{"compound": "amorphous Ga-Zn oxide (Ga:Zn = 1:5)", "system": "O atom (neighbours Ga at 1.88 Å (which has 4 O), Zn at 1.93 Å (4 O), Zn at 2.09 Å (4 O), Zn at 2.10 Å (4 O); 1.54 Å from the defect) at an O vacancy (charge +2; the missing O was bonded to 1 Ga and 3 Zn; nearest metals Zn at 1.8 Å, Zn at 2.1 Å, Zn at 2.3 Å, Ga at 2.5 Å and Zn at 3.2 Å)", "method": "r2SCAN with half a core hole", "remark": "such values missed their lab check; a learned potential made the glass", "O K-edge onset energy relative to that of the same atom in the defect-free cell [eV]": 0.25, "O K-edge NEXAFS centroid shift referenced to the same atom without the defect [eV]": -0.02}
{"compound": "amorphous oxide of In and Ga in the atomic ratio 1:1", "system": "In atom (bonded to 6 O; 3.90 Å from the defect) at interstitial H (charge -1; as H on metal; nearest metals In at 1.7 Å, Ga at 2.7 Å, In at 2.8 Å, Ga at 2.8 Å and Ga at 3.4 Å)", "method": "r²SCAN", "remark": "not checked against measurements; a learned potential made the glass; usually not the lowest form at this charge; without the cell's charged background, about 0.2 eV higher per unit of positive charge; with the core hole its sign may differ", "In 1s binding energy shift in the initial-state approximation, relative to the In mean in the pristine film [eV]": -0.05, "initial-state chemical shift of the In 1s XPS binding energy from the same atom's defect-free value [eV]": 0.00}